Task: estimate the DFT (r2SCAN) result for antiperovskite La3InO in Pm-3m.
Answer: calculated VBM–CBM gap 0.00 eV
In the lab, La3InO (Pm-3m) shows a band gap of 0 eV (perovskite, a metal, no gap).